[r2SCAN-D4/SMD//B3LYP-D4] Ge–H bond cleavage in the germanium cluster model GeH(GeH3)2-H by OH⁻ in aqueous solution, 1 further explicit water, etchant at 1 mol/L, direct path with no adduct (remark: this method missed its lab check; with so few waters the separated reactants lie too high, so the etchant seems too reactive; ωB97M-V's barriers for Ge and SiGe are far above those from measured etch rates): Δ‡G at 25 °C (greatest increase from the reactants or any preceding local minimum) = 98.1 kJ/mol, log10 k (Eyring, per bond, k in s⁻¹, 25 °C, 1 M etchant) = -4.4